formula, space group, theory, computed minimum direct band gap [eV]
SrGe6N8, Imm2, r2SCAN, 3.706